Simulation summary

Task: estimate the r2SCAN meta-GGA result for a Mo5Si3/Si(111) Schottky contact, with segregated Ga.
Answer: interface energy E_int 1.31 J/m²

Q: What does r2SCAN meta-GGA give for Nb3Os on 6H-SiC(000-1)?
A: The interface energy E_int is 1.71 J/m².

Task: estimate the r2SCAN meta-GGA result for a ZrW2/3C-SiC(110) Schottky contact.
Answer: interface energy E_int 1.73 J/m²

Task: estimate the r2SCAN meta-GGA result for an Y/ZnO(10-10) Schottky contact.
Answer: interface energy E_int -9.73 J/m²

Task: estimate the r2SCAN meta-GGA result for an Yb3Si5/GaAs(110) Schottky contact.
Answer: interface energy E_int 0.08 J/m²

Task: estimate the r2SCAN meta-GGA result for a RhGe/AlN(000-1) Schottky contact.
Answer: interface energy E_int 2.05 J/m²

Task: estimate the r2SCAN meta-GGA result for a Zr/BAs(001) Schottky contact.
Answer: interface energy E_int -0.81 J/m²

Q: What does r2SCAN meta-GGA give for Os on Si(001)?
A: The interface energy E_int is 0.87 J/m².

Task: estimate the r2SCAN meta-GGA result for V2Ga5 on 4H-SiC(0001).
Answer: interface energy E_int 1.74 J/m²

Task: estimate the r2SCAN meta-GGA result for TiPt8 on CdSe(000-1).
Answer: interface energy E_int 0.84 J/m²

Q: What does r2SCAN meta-GGA give for a RuO2/AlP(001) Schottky contact?
A: The interface energy E_int is -4.30 J/m².

Q: What does r2SCAN meta-GGA give for a NbPtSi/6H-SiC(0001) Schottky contact?
A: The interface energy E_int is 1.90 J/m².

Q: What does r2SCAN meta-GGA give for ZrSi2 on Si(001), with segregated Zn?
A: The interface energy E_int is 1.03 J/m².

Task: estimate the r2SCAN meta-GGA result for a ScSe/AlSb(001) Schottky contact.
Answer: interface energy E_int 0.16 J/m²

Task: estimate the r2SCAN meta-GGA result for a ScAu/GaSb(001) Schottky contact.
Answer: interface energy E_int 0.22 J/m²

Q: What does r2SCAN meta-GGA give for a CoAl/O-terminated diamond(110) Schottky contact?
A: The interface energy E_int is -3.77 J/m².

Task: estimate the r2SCAN meta-GGA result for a NbB2/6H-SiC(000-1) Schottky contact.
Answer: interface energy E_int 1.35 J/m²

Q: What does r2SCAN meta-GGA give for ZrNi on 4H-SiC(000-1)?
A: The interface energy E_int is 1.21 J/m².

Task: estimate the r2SCAN meta-GGA result for Lu3Si5 on BP(001).
Answer: interface energy E_int 0.54 J/m²

Task: estimate the r2SCAN meta-GGA result for a ScPt/AlGaN2(10-10) Schottky contact.
Answer: interface energy E_int -0.20 J/m²

Task: estimate the r2SCAN meta-GGA result for a Ta2C/ZnO(000-1) Schottky contact.
Answer: interface energy E_int -2.54 J/m²

Task: estimate the r2SCAN meta-GGA result for a VRh/CdZnTe2(110) Schottky contact.
Answer: interface energy E_int 0.99 J/m²

Q: What does r2SCAN meta-GGA give for a ZrVSi/Cd2SeTe(001) Schottky contact?
A: The interface energy E_int is -0.13 J/m².

Task: estimate the r2SCAN meta-GGA result for an In/ZnSe(001) Schottky contact.
Answer: interface energy E_int -0.07 J/m²

Task: estimate the r2SCAN meta-GGA result for a Pt2Sn3/α-Ga2O3(0001) Schottky contact.
Answer: interface energy E_int 1.31 J/m²

Q: What does r2SCAN meta-GGA give for a VPt/InGaAs2(001) Schottky contact?
A: The interface energy E_int is 0.71 J/m².

Task: estimate the r2SCAN meta-GGA result for a ScSi/InAs(001) Schottky contact.
Answer: interface energy E_int -0.77 J/m²

Task: estimate the r2SCAN meta-GGA result for a TaPd3/6H-SiC(0001) Schottky contact.
Answer: interface energy E_int 1.30 J/m²

Task: estimate the r2SCAN meta-GGA result for a ScB2/diamond(111) Schottky contact.
Answer: interface energy E_int 2.98 J/m²

Q: What does r2SCAN meta-GGA give for a PdBi2/Ge(001) Schottky contact?
A: The interface energy E_int is 0.65 J/m².

Q: What does r2SCAN meta-GGA give for a LaNi3/GaN(0001) Schottky contact?
A: The interface energy E_int is 0.55 J/m².

Q: What does r2SCAN meta-GGA give for a TaAl3/AlGaAs2(110) Schottky contact?
A: The interface energy E_int is 1.22 J/m².